First-principles data

1. amorphous InGaZnO₄ quenched at 270 K/ps, O atom (bonded to 2 Ga and 1 Zn; 3.95 Å from the defect) at an O vacancy holding two H (charge +2; as one H on metal and a hydroxyl; the missing O was bonded to 1 In, 1 Ga and 2 Zn; nearest metals Ga at 1.8 Å, In at 2.1 Å, Zn at 2.4 Å, Zn at 2.5 Å and In at 3.5 Å): DFT (r2SCAN) (remark: such values missed their lab check; a learned potential made the glass) ¹⁷O C_Q -3.80 MHz, quadrupolar asymmetry 0.68